Simulation summary

r²SCAN predicts that tetragonal SrCoRuP2 (#119) has a Co 3d orbital occupancy per atom of 8.0, a DOS-weighted average of E − EF over occupied Co 3d states of -2.13 eV, a Ru 4d orbital occupancy per atom of 7.5, a DOS-weighted average of E − EF over occupied Ru 4d states of -3.57 eV, a P 3p orbital occupancy per atom of 3.8 and a DOS-weighted average of E − EF over occupied P 3p states of -4.56 eV.
r²SCAN predicts that beta′-LiZr2(PO4)3 has a Zr 4d orbital occupancy per atom of 1.7, a zirconium 4d band centre (filled states only, valence band top at zero) of -3.89 eV, a P 3p orbital occupancy per atom of 1.0, a phosphorus 3p band centre (filled states only, valence band top at zero) of -5.04 eV, an O 2p orbital occupancy per atom of 5.0 and an oxygen 2p band centre (filled states only, valence band top at zero) of -2.70 eV.
r²SCAN+rVV10 predicts that orthorhombic Cs2PtTeSe (#44) has a Cs 5p orbital occupancy per atom of 6.0, a cesium 5p band centre (filled states only, valence band top at zero) of -9.22 eV, a Pt 5d orbital occupancy per atom of 9.0, a platinum 5d band centre (filled states only, valence band top at zero) of -2.57 eV, a Te 5s orbital occupancy per atom of 1.8 and a tellurium 5s band centre (filled states only, valence band top at zero) of -11.15 eV.
r²SCAN predicts that tetragonal MoPt2Ag (#123) has a Mo 4d orbital occupancy per atom of 5.1, a DOS-weighted average of E − EF over occupied Mo 4d states of -3.13 eV, a Pt 5d orbital occupancy per atom of 8.9, a DOS-weighted average of E − EF over occupied Pt 5d states of -3.70 eV, an Ag 4d orbital occupancy per atom of 9.8 and a DOS-weighted average of E − EF over occupied Ag 4d states of -4.41 eV.
r²SCAN+rVV10 gives monoclinic ZnSb2F8 (#12) a Zn 3d orbital occupancy per atom of 10, a zinc 3d band centre (filled states only, valence band top at zero) of -3.76 eV, a Sb 5s orbital occupancy per atom of 1.7, an antimony 5s band centre (filled states only, valence band top at zero) of -5.09 eV, a Sb 5p orbital occupancy per atom of 1.1 and an antimony 5p band centre (filled states only, valence band top at zero) of -4.15 eV.
r²SCAN gives orthorhombic CaY3Al2 (#51) an Y 4d orbital occupancy per atom of 2.1, a DOS-weighted average of E − EF over occupied Y 4d states of -1.44 eV, an Al 3p orbital occupancy per atom of 2.7 and a DOS-weighted average of E − EF over occupied Al 3p states of -1.52 eV.
r²SCAN predicts that trigonal TlGaTeO6 (#163) has a Tl 6s orbital occupancy per atom of 0.8, a thallium 6s band centre (filled states only, valence band top at zero) of -5.25 eV, a Tl 6p orbital occupancy per atom of 0.7, a thallium 6p band centre (filled states only, valence band top at zero) of -3.16 eV, a Ga 4s orbital occupancy per atom of 0.5 and a gallium 4s band centre (filled states only, valence band top at zero) of -5.53 eV.
r²SCAN+rVV10 predicts that rhombohedral Y6Te3Se2 (#166) has a Se 4p orbital occupancy per atom of 4.5 and a DOS-weighted average of E − EF over occupied Se 4p states of -5.12 eV.
r²SCAN gives orthorhombic LaIrIn (#62) a La 5d orbital occupancy per atom of 2.2, a DOS-weighted average of E − EF over occupied La 5d states of -2.51 eV, a La 4f orbital occupancy per atom of 0.2, a DOS-weighted average of E − EF over occupied La 4f states of -1.70 eV, an Ir 5d orbital occupancy per atom of 8.1 and a DOS-weighted average of E − EF over occupied Ir 5d states of -2.23 eV.
r²SCAN predicts that ZrVFe4 (F-43m) has a Zr 4d orbital occupancy per atom of 3.3, a DOS-weighted average of E − EF over occupied Zr 4d states of -2.60 eV, a V 3d orbital occupancy per atom of 3.8, a DOS-weighted average of E − EF over occupied V 3d states of -2.13 eV, a Fe 3d orbital occupancy per atom of 6.8 and a DOS-weighted average of E − EF over occupied Fe 3d states of -2.68 eV.
r²SCAN+rVV10 gives CsAgZrTe3 (P21/m) a Cs 5p orbital occupancy per atom of 6.0, a cesium 5p band centre (filled states only, valence band top at zero) of -9.12 eV, an Ag 4d orbital occupancy per atom of 9.9, a silver 4d band centre (filled states only, valence band top at zero) of -4.61 eV, a Zr 4d orbital occupancy per atom of 2.8 and a zirconium 4d band centre (filled states only, valence band top at zero) of -2.82 eV.
r²SCAN gives BaPtSnSi2 (I4mm) a Ba 5p orbital occupancy per atom of 5.9, a DOS-weighted average of E − EF over occupied Ba 5p states of -13.48 eV, a Pt 5d orbital occupancy per atom of 9.0, a DOS-weighted average of E − EF over occupied Pt 5d states of -3.99 eV, a Sn 5s orbital occupancy per atom of 1.5 and a DOS-weighted average of E − EF over occupied Sn 5s states of -7.43 eV.
r²SCAN gives ScRh3P2 (C2/m) a Sc 3d orbital occupancy per atom of 1.8, a DOS-weighted average of E − EF over occupied Sc 3d states of -2.65 eV, a Rh 4d orbital occupancy per atom of 8.2, a DOS-weighted average of E − EF over occupied Rh 4d states of -3.36 eV, a P 3p orbital occupancy per atom of 3.5 and a DOS-weighted average of E − EF over occupied P 3p states of -5.28 eV.
r²SCAN gives orthorhombic KY2AgS4 (#63) a K 3p orbital occupancy per atom of 6.0, a potassium 3p band centre (filled states only, valence band top at zero) of -13.26 eV, an Ag 4d orbital occupancy per atom of 9.7, a silver 4d band centre (filled states only, valence band top at zero) of -3.81 eV, an Y 4d orbital occupancy per atom of 1.8 and a S 3p orbital occupancy per atom of 4.9.
r²SCAN predicts that hexagonal LiCo6P4 (#187) has a Co 3d orbital occupancy per atom of 8.0, a DOS-weighted average of E − EF over occupied Co 3d states of -2.28 eV, a P 3p orbital occupancy per atom of 3.7 and a DOS-weighted average of E − EF over occupied P 3p states of -5.32 eV.
r²SCAN+rVV10 gives orthorhombic Cs2NaGeSb2 (#72) a Cs 5p orbital occupancy per atom of 6.0, a DOS-weighted average of E − EF over occupied Cs 5p states of -10.18 eV, a Ge 4s orbital occupancy per atom of 1.7, a DOS-weighted average of E − EF over occupied Ge 4s states of -8.24 eV, a Ge 4p orbital occupancy per atom of 2.5 and a Sb 5s orbital occupancy per atom of 1.7.
r²SCAN gives KCr(SeO4)2 (C2/m) an O 2p orbital occupancy per atom of 4.9 and an oxygen 2p band centre (filled states only, valence band top at zero) of -3.43 eV.
r²SCAN+rVV10 predicts that triclinic Pb2HgCrO6 (#2) has a Cr 3d orbital occupancy per atom of 3.9, a chromium 3d band centre (filled states only, valence band top at zero) of -4.48 eV, an O 2p orbital occupancy per atom of 4.8 and an oxygen 2p band centre (filled states only, valence band top at zero) of -2.82 eV.
r²SCAN+U+rVV10 gives KBiCrCl6 (C2/c) a K 3p orbital occupancy per atom of 6.0, a potassium 3p band centre (filled states only, valence band top at zero) of -13.32 eV, a Bi 6s orbital occupancy per atom of 2.0, a bismuth 6s band centre (filled states only, valence band top at zero) of -10.54 eV, a Bi 6p orbital occupancy per atom of 1.8 and a Cr 3d orbital occupancy per atom of 4.6.
r²SCAN predicts that orthorhombic InPO4 (#20) has an In 5s orbital occupancy per atom of 0.5, an indium 5s band centre (filled states only, valence band top at zero) of -5.54 eV, an In 5p orbital occupancy per atom of 0.7, an indium 5p band centre (filled states only, valence band top at zero) of -3.85 eV, a P 3p orbital occupancy per atom of 1.0 and a phosphorus 3p band centre (filled states only, valence band top at zero) of -4.67 eV.
r²SCAN predicts that monoclinic Sc4GaAsTe2 (#10) has a Sc 3d orbital occupancy per atom of 1.8, a DOS-weighted average of E − EF over occupied Sc 3d states of -2.25 eV, a Ga 4s orbital occupancy per atom of 1.3, a DOS-weighted average of E − EF over occupied Ga 4s states of -6.07 eV, a Ga 4p orbital occupancy per atom of 2.7 and a DOS-weighted average of E − EF over occupied Ga 4p states of -1.27 eV.
r²SCAN+rVV10 predicts that triclinic C16H28CuN4O14 (#2) has a C 2p orbital occupancy per atom of 2.6, a carbon 2p band centre (filled states only, valence band top at zero) of -5.58 eV, an O 2p orbital occupancy per atom of 4.9 and an oxygen 2p band centre (filled states only, valence band top at zero) of -3.40 eV.
r²SCAN predicts that orthorhombic Fr2CdH4 (#62) has a Cd 4d orbital occupancy per atom of 10, a cadmium 4d band centre (filled states only, valence band top at zero) of -6.62 eV, a H 1s orbital occupancy per atom of 1.6 and a hydrogen 1s band centre (filled states only, valence band top at zero) of -0.91 eV.
r²SCAN gives TiGaSb (P4/nmm) a Ti 3d orbital occupancy per atom of 3.0, a DOS-weighted average of E − EF over occupied Ti 3d states of -1.52 eV, a Ga 4s orbital occupancy per atom of 1.1, a DOS-weighted average of E − EF over occupied Ga 4s states of -6.09 eV, a Ga 4p orbital occupancy per atom of 2.2 and a DOS-weighted average of E − EF over occupied Ga 4p states of -3.27 eV.
r²SCAN+U predicts that orthorhombic Mn3O2(BO3) (#55) has a Mn 3d orbital occupancy per atom of 5.1, a manganese 3d band centre (filled states only, valence band top at zero) of -3.19 eV, a B 2p orbital occupancy per atom of 1.0, a boron 2p band centre (filled states only, valence band top at zero) of -6.00 eV, an O 2p orbital occupancy per atom of 5.1 and an oxygen 2p band centre (filled states only, valence band top at zero) of -4.42 eV.
r²SCAN+U gives VO (Pmmn) a V 3d orbital occupancy per atom of 3.6, a vanadium 3d band centre (filled states only, valence band top at zero) of -1.62 eV, an O 2p orbital occupancy per atom of 5.1 and an oxygen 2p band centre (filled states only, valence band top at zero) of -5.77 eV.
r²SCAN+rVV10 predicts that monoclinic Tl3Pu2ZrS6 (#12) has a Tl 6s orbital occupancy per atom of 1.8, a DOS-weighted average of E − EF over occupied Tl 6s states of -5.87 eV, a Tl 6p orbital occupancy per atom of 0.9, a Pu 6d orbital occupancy per atom of 2.0, a Pu 5f orbital occupancy per atom of 5.5 and a DOS-weighted average of E − EF over occupied Pu 5f states of -0.94 eV.
r²SCAN+rVV10 gives triclinic C8H24Ge2InP (#2) an In 5s orbital occupancy per atom of 1.0, an indium 5s band centre (filled states only, valence band top at zero) of -4.46 eV, an In 5p orbital occupancy per atom of 1.5, a Ge 4s orbital occupancy per atom of 1.1, a germanium 4s band centre (filled states only, valence band top at zero) of -8.75 eV and a Ge 4p orbital occupancy per atom of 2.1.
r²SCAN predicts that tetragonal Zr5InGa2 (#140) has a Zr 4d orbital occupancy per atom of 3.0, a DOS-weighted average of E − EF over occupied Zr 4d states of -1.37 eV, an In 5s orbital occupancy per atom of 1.1, a DOS-weighted average of E − EF over occupied In 5s states of -6.00 eV, an In 5p orbital occupancy per atom of 2.6 and a DOS-weighted average of E − EF over occupied In 5p states of -1.83 eV.
r²SCAN predicts that hexagonal PrPdPb (#189) has a Pb 6p orbital occupancy per atom of 2.7 and a DOS-weighted average of E − EF over occupied Pb 6p states of -2.47 eV.
r²SCAN gives rhombohedral NiSe a Ni 3d orbital occupancy per atom of 8.7, a DOS-weighted average of E − EF over occupied Ni 3d states of -2.37 eV, a Se 4p orbital occupancy per atom of 4.5 and a DOS-weighted average of E − EF over occupied Se 4p states of -4.43 eV.
r²SCAN gives tetragonal Ti12RhGa3 (#123) a Ti 3d orbital occupancy per atom of 2.9, a DOS-weighted average of E − EF over occupied Ti 3d states of -1.35 eV, a Rh 4d orbital occupancy per atom of 8.3, a DOS-weighted average of E − EF over occupied Rh 4d states of -2.81 eV, a Ga 4s orbital occupancy per atom of 1.2 and a DOS-weighted average of E − EF over occupied Ga 4s states of -7.03 eV.